[HSE06 hybrid DFT] RbTlSiSe₃ in #1 (remark: doubtful: it includes the strain energy of another functional's geometry): mixing enthalpy with respect to P1̄ Tl₂SiSe₃ and P1̄ Rb₂SiSe₃ = -4.040 meV per atom